DFT results

compound, symmetry, system, functional, remark, result
TaNbW4 (10-10), "P-3m1, No. 164", 11.7 Å slab, LDA, doubtful: it includes the strain energy of another functional's geometry, surface energy 3.91 J/m²
Cu4ZnCdGe2S4Te4, "P1, No. 1", -, MS2, doubtful: it includes the strain energy of another functional's geometry, mixing enthalpy with respect to C2 Cu2CdGeS2Te2 and C2 Cu2ZnGeS2Te2 3.557 meV per atom
Sc2Fe2CSn2, "C2/m, No. 12", -, GGA-PBEsol, -, lowest optical phonon frequency at Γ (imaginary shown as negative) 85.47 cm-1
InAl4As4Sb, "R3m, No. 160", "neutral antisite As on the Sb sublattice (As_Sb), vs. pure elements, 40 atoms/cell", GGA-PBEsol, -, E_f -0.75 eV
WPt5Zn4, "P4/mmm, No. 123", -, HSE, -, density of states N(E) averaged over approximately EF ± 0.2 eV 0.248 states/eV per atom
Ti4CuAl5, "P3m1, No. 156", "Cd-for-Al substitution (Cd_Al) (site 4 of 5), on 1 of 20 sublattice sites", r2SCAN+D3(BJ)-ATM, -, density of states N(E) averaged over approximately EF ± 0.4 eV 0.708 states/eV per atom
NiRhCo8Pt, Cm, -, HISS, -, computed bandgap energy 0.00 eV
HfN, P63/mmc, "C substituting for N, 1 in 16", SG4, -, density of states N(E) averaged over approximately EF ± 0.4 eV 0.184 states/eV per atom
In2Al2P3As, "Cm, No. 8", "neutral Al vacancy (V_Al) (next to 1 As and 3 P), 32-site supercell", rev-vdW-DF2, -, computed largest energy gap near the Fermi level 0.754 eV; computed energy of the lowest unoccupied state relative to the highest occupied state 0.000 eV
In8TeSeS2, Cm, -, MS-B86bl, doubtful: it includes the strain energy of another functional's geometry, enthalpy of formation -0.20 eV per atom
Ta2CN, P-6m2, "neutral B interstitial, 32-atom cell", r²SCAN, -, density of states N(E) averaged over approximately EF ± 0.4 eV 0.375 states/eV per atom
ScTiSnN, "P63mc, No. 186", "neutral Ti vacancy (V_Ti), 32-site supercell", r²SCAN, -, mean outward relaxation of the nearest neighbours around the defect 0.133 Å; maximum host-atom displacement 0.134 Å
Lu2ZrO5, -, "(001)-oriented slab, thickness ≈ 11 Å, indices referred to the ordered cell", HSE12s+SOC, -, computed bandgap energy 4.71 eV
CdHg3Se4, "Pmn21, No. 31", "P-for-Se substitution (P_Se) (site 1 of 3), on 1 of 16 sublattice sites", rSCAN, doubtful: it includes the strain energy of another functional's geometry, ΔE_sub 1.59 eV
K3F2Br (100), "Immm, No. 71", 6.4 Å slab, HSE, -, ionization potential 5.40 eV
CaRhP, "P213, No. 198", "C-for-P substitution (C_P), on 1 of 8 sublattice sites", HSE, -, ΔE_sub 2.90 eV